Calculated properties

GaGeCO6 [P-1] by r²SCAN+rVV10 => computed bandgap energy 2.0 eV